Simulation summary

crystal; symmetry; system; functional; remark; result
AgCuIn; I4mm; -; r2SCAN; -; ΔHf 0.05 eV atom⁻¹
ZnPdCu₂; P4/mmm; -; RPA@r²SCAN; doubtful: the cell and its end members may not have kept one structure; enthalpy of mixing ΔH_mix from the Pm-3m end members PdCu and ZnCu -173.8 meV atom⁻¹
WRu2Cu; Pmmm; -; r²SCAN+D3(BJ)-ATM; -; volume per atom 13.6 Å^3/atom
AgAuSn₂; P4/mmm; -; SCAN+rVV10; -; ΔHf 0.11 eV atom⁻¹
full-Heusler LiIrGa₂; -; -; HSE06; doubtful: it includes the strain energy of another functional's geometry; ΔHf -0.59 eV atom⁻¹
Cs₂Al₂P₂S; C2/m; -1% (001) biaxial strain; PBEsol; -; lowest ω_opt(Γ) (< 0 if imaginary) 50.29 cm-1
LiRhIn₂; Fm-3m; -; r2SCAN; -; "lowest ω_opt(Γ) (< 0 if imaginary) 138.5 cm-1; electron mean free path λ (300 K) 11.41 nm"
YSc₂InN₄; P4mm; +1.5% (001) biaxial strain; r2SCAN; -; ε⊥ (normal to the (001) plane) -1.073 %
Sc₂GaP; Cmcm; -0.5% (001) biaxial strain; r2SCAN; -; "longest Ga–neighbour distance in the first coordination sphere 3.104 angstrom; ε⊥ (normal to the (001) plane) 0.365 %"
CaLaPd₂As₂; P-3m1; uniaxial [11-20] strain of +2.4%; HSE12s+SOC; -; calculated band gap 0.00 eV
ZrNb₂W; P4/mmm; -; PBEsol; -; "lowest ω_opt(Γ) (< 0 if imaginary) 103.7 cm-1; phonon-limited in-plane resistivity ρab at 300 K 23.78 micro-ohm cm; 300 K lattice-scattering resistivity along c 37.08 micro-ohm cm; e-ph coupling constant 1.121; electron mean free path λ (300 K) 2.676 nm"
ordered SnS₀.₂₅Se₀.₂₅Te₀.₅; R-3m; keeping the Pb₄SSeTe₂ lattice; r2SCAN; -; lowest ω_opt(Γ) (< 0 if imaginary) -92.89 cm-1
NbCu₅; F-43m; under 6 GPa pressure; r2SCAN; -; DOS within ~0.2 eV of EF 0.453 states/eV per atom
CrB-type YSi; Cmcm; uniaxial [100] strain of +0.8%; HSE06; -; "DOS within ~0.2 eV of EF 0.420 states/eV per atom; mean carrier speed at the Fermi energy 5.493 10⁵ m/s; energy relative to the unstrained structure 0.577 meV atom⁻¹; axial stress under uniaxial loading (tensile positive) 1.091 GPa"
Nb₃VSi₂C₂; P3m1; keeping the Nb₃VGa₂C₂ lattice; r2SCAN; -; "phonon-limited in-plane resistivity ρab at 300 K 25.63 micro-ohm cm; 300 K lattice-scattering resistivity along c 77.87 micro-ohm cm; e-ph coupling constant 0.765; electron mean free path λ (300 K) 3.468 nm"
Ti₄ZrN₄; I4/m; -1.5% (001) biaxial strain; HSE06; -; calculated band gap 0.00 eV
POFCl2; P21/c; at 4 GPa; evGW0@PBEsol; -; calculated direct band gap 9.070 eV
YNbS₄; P2/c; -; PBEsol; -; lowest ω_opt(Γ) (< 0 if imaginary) 70.09 cm-1
HfNiAs; P6₃/mmc; -; r2SCAN; -; volume per atom 15.6 Å^3/atom
Pb₃ZnSe₂Te₂; Amm2; -; LDA; -; volume per atom 28.9 Å^3/atom
CuSi₂P₃; Imm2; -1% (100) biaxial strain; HSE06; -; calculated direct band gap 0.232 eV
NdInO; P4/nmm; -; HSE06; -; "DOS within ~0.4 eV of EF 0.335 states/eV per atom; spin polarization near the Fermi level -0.22 %; largest local spin magnetic moment μ_spin 2.872 μ_B"
PbCd₃Se₂S₂; C2; -; r2SCAN; -; static dielectric constant κ 11.1
Ta₂Nb₂CN₃; Pmm2; -; SCAN; doubtful: it includes the strain energy of another functional's geometry; ΔHf -1.07 eV atom⁻¹
PNbO₄; Cmcm; -; HSE06; -; calculated direct band gap 3.552 eV
Ba2NF; R-3m; -; HSE06; -; calculated direct band gap 1.935 eV
V₂Co₃; Immm; under 12 GPa pressure; r2SCAN; -; DOS within ~0.2 eV of EF 1.042 states/eV per atom
V₄MoAl; P4/mmm; -; vdW-DF3-opt1; -; DOS within ~0.4 eV of EF 0.961 states/eV per atom
Ba2Ga2O5; C2/m; -; PET-OMAD-S (machine-learned potential); -; volume per atom 14.9 Å^3/atom
ordered Ta₁.₅Nb₁.₅Ir; Pmm2; -; r2SCAN; -; resistivity ρ at 300 K 22.1 micro-ohm cm
MgZnCdS₃; P1; -; PBEsol; -; static dielectric constant κ 8.4
In₂Te; Cmcm; +2% (100) biaxial strain, out-of-plane dimension fixed; PBEsol; -; lowest ω_opt(Γ) (< 0 if imaginary) 15.25 cm-1